Computed values

At the the study of doping limits (r2SCAN, against HSE06's band edges) level, monoclinic Sr₂GeSiAs₄ [C2/c] shows an n-type dopability limit below the conduction-band minimum (CBM) of 0.17 eV. At the the study of doping limits (r2SCAN+rVV10, against HSE06's band edges) level, triclinic Li₃MgBeAl₇Sb₄Te₈ [P1] shows an n-type dopability limit below the conduction-band minimum (CBM) of 0.94 eV, a p-type doping limit relative to the valence band maximum of 0.64 eV and a doping limit (lesser of n-type and p-type) of 0.64 eV. At the the study of doping limits (r2SCAN, against HSE06's band edges) level, orthorhombic Ac₃AlTe₆ [P2₁2₁2] shows an n-type dopability limit below the conduction-band minimum (CBM) of -0.35 eV. According to the study of doping limits (r2SCAN+rVV10, against HSE06's band edges), rock-salt tin(II) telluride [Fm-3m] has an n-type dopability limit below the conduction-band minimum (CBM) of 0.34 eV.